Compound, Symmetry, Case, Functional, Formation energy [eV per atom]
Ge3Pd2V, #62, spin-unpolarized, r²SCAN, -0.31
Mn2SiO6, Pnnm, -, HSE06, -1.98
Ge3Ir5Sr, #63, -, r²SCAN, -0.36
CoCr5Ga3, #129, -, r²SCAN, -0.07